At the r2SCAN meta-GGA level, Ni$_4$Ca$_2$Ge$_3$P [P4mm] shows a Ni 3d electron count per atom (filled states) of 8.9, a barycentre of the filled part of the Ni 3d band referenced to the Fermi energy of -2.16 eV, a Ge 4s electron count per atom (filled states) of 1.5, a barycentre of the filled part of the Ge 4s band referenced to the Fermi energy of -9.17 eV, a Ge 4p electron count per atom (filled states) of 3.3 and a barycentre of the filled part of the Ge 4p band referenced to the Fermi energy of -3.43 eV. According to r2SCAN meta-GGA, AlGaRh$_4$Fe$_2$ [P4/mmm] has a Ga 4p electron count per atom (filled states) of 2.4, a barycentre of the filled part of the Ga 4p band referenced to the Fermi energy of -4.53 eV, an Al 3p electron count per atom (filled states) of 2.3 and a barycentre of the filled part of the Al 3p band referenced to the Fermi energy of -4.47 eV. According to r2SCAN meta-GGA, Sc$_8$GeAs$_3$Se$_4$ [R$\bar{3}$m] has an As 4s electron count per atom (filled states) of 1.6, a barycentre of the filled part of the As 4s band referenced to the Fermi energy of -11.61 eV, an As 4p electron count per atom (filled states) of 4.1, a barycentre of the filled part of the As 4p band referenced to the Fermi energy of -3.44 eV, a Se 4p electron count per atom (filled states) of 4.8 and a barycentre of the filled part of the Se 4p band referenced to the Fermi energy of -4.80 eV. At the r2SCAN+rVV10 level, BaLaAgSe3 [Cmcm] shows an Ag 4d electron count per atom (filled states) of 9.8, an Ag 4d-band center vs. VBM (occupied states) of -3.70 eV, a Ba 5p electron count per atom (filled states) of 6.0, a Ba 5p-band center vs. VBM (occupied states) of -12.67 eV, a La 5d electron count per atom (filled states) of 1.9 and a La 4f electron count per atom (filled states) of 0.2. At the r2SCAN meta-GGA level, Ba3Pd2Ga9 [Immm] shows a Ga 4p electron count per atom (filled states) of 2.3 and a barycentre of the filled part of the Ga 4p band referenced to the Fermi energy of -3.07 eV. At the r2SCAN meta-GGA level, Ag$_5$Ca$_4$Ge$_3$ [Cm] shows an Ag 4d electron count per atom (filled states) of 9.8, a barycentre of the filled part of the Ag 4d band referenced to the Fermi energy of -5.25 eV, a Ge 4s electron count per atom (filled states) of 1.7, a barycentre of the filled part of the Ge 4s band referenced to the Fermi energy of -8.56 eV, a Ge 4p electron count per atom (filled states) of 3.7 and a barycentre of the filled part of the Ge 4p band referenced to the Fermi energy of -2.54 eV. At the r2SCAN meta-GGA level, AlTa$_6$Ge [Pm$\bar{3}$] shows a Ta 5d electron count per atom (filled states) of 4.1, a barycentre of the filled part of the Ta 5d band referenced to the Fermi energy of -2.02 eV, an Al 3p electron count per atom (filled states) of 2.4, a barycentre of the filled part of the Al 3p band referenced to the Fermi energy of -2.86 eV, a Ge 4s electron count per atom (filled states) of 1.3 and a barycentre of the filled part of the Ge 4s band referenced to the Fermi energy of -9.57 eV. According to r2SCAN meta-GGA, SnNi$_9$Cr$_2$ [P4/mmm] has a Cr 3d electron count per atom (filled states) of 5.1, a barycentre of the filled part of the Cr 3d band referenced to the Fermi energy of -2.39 eV, a Ni 3d electron count per atom (filled states) of 8.9, a barycentre of the filled part of the Ni 3d band referenced to the Fermi energy of -2.01 eV, a Sn 5s electron count per atom (filled states) of 1.4 and a barycentre of the filled part of the Sn 5s band referenced to the Fermi energy of -8.74 eV. According to r2SCAN meta-GGA, Ir$_3$La$_2$Si$_5$ [Ibam] has a Si 3p electron count per atom (filled states) of 2.7 and a barycentre of the filled part of the Si 3p band referenced to the Fermi energy of -4.06 eV. According to r2SCAN meta-GGA, Ni$_4$Y$_2$SbAs$_3$ [P$\bar{4}$m2] has an Y 4d electron count per atom (filled states) of 2.2, a barycentre of the filled part of the Y 4d band referenced to the Fermi energy of -3.03 eV, a Ni 3d electron count per atom (filled states) of 8.9, a barycentre of the filled part of the Ni 3d band referenced to the Fermi energy of -2.15 eV, a Sb 5s electron count per atom (filled states) of 1.6 and a barycentre of the filled part of the Sb 5s band referenced to the Fermi energy of -10.38 eV. According to r2SCAN meta-GGA, Al$_5$Ni$_2$La$_4$ [P2/m] has an Al 3p electron count per atom (filled states) of 2.0 and a barycentre of the filled part of the Al 3p band referenced to the Fermi energy of -2.13 eV. At the r2SCAN meta-GGA level, ScNaCs$_2$H$_6$ [Fm$\bar{3}$m] shows a Cs 5p electron count per atom (filled states) of 6.0, a Cs 5p-band center vs. VBM (occupied states) of -6.94 eV, a Sc 3d electron count per atom (filled states) of 1.4, a Sc 3d-band center vs. VBM (occupied states) of -0.83 eV, a H 1s electron count per atom (filled states) of 1.5 and a H 1s-band center vs. VBM (occupied states) of -0.67 eV. According to r2SCAN+U+rVV10, MnCsSeBr$_6$ [P1] has a Cs 5p electron count per atom (filled states) of 6.0, a Cs 5p-band center vs. VBM (occupied states) of -7.18 eV, a Mn 3d electron count per atom (filled states) of 5.2, a Mn 3d-band center vs. VBM (occupied states) of -3.24 eV, a Se 4p electron count per atom (filled states) of 3.5 and a Br 4p electron count per atom (filled states) of 5.4. At the r2SCAN meta-GGA level, AlGa$_3$Pd$_4$La$_2$ [P$\bar{4}$m2] shows a La 5d electron count per atom (filled states) of 2.0, a barycentre of the filled part of the La 5d band referenced to the Fermi energy of -2.39 eV, a La 4f electron count per atom (filled states) of 0.2, a barycentre of the filled part of the La 4f band referenced to the Fermi energy of -1.85 eV, a Pd 4d electron count per atom (filled states) of 9.3 and a barycentre of the filled part of the Pd 4d band referenced to the Fermi energy of -3.48 eV. According to r2SCAN meta-GGA, WTl$_6$O$_{12}$ [R$\bar{3}$] has a Tl 6s electron count per atom (filled states) of 0.8, a Tl 6s-band center vs. VBM (occupied states) of -5.11 eV, a Tl 6p electron count per atom (filled states) of 0.7, a Tl 6p-band center vs. VBM (occupied states) of -2.86 eV, a W 5d electron count per atom (filled states) of 3.0 and a W 5d-band center vs. VBM (occupied states) of -3.84 eV. According to r2SCAN+rVV10, Pb$_2$Se$_5$ [P1] has a Pb 6s electron count per atom (filled states) of 2.0, a Pb 6s-band center vs. VBM (occupied states) of -7.75 eV, a Pb 6p electron count per atom (filled states) of 1.6, a Se 4p electron count per atom (filled states) of 4.3 and a Se 4p-band center vs. VBM (occupied states) of -3.06 eV.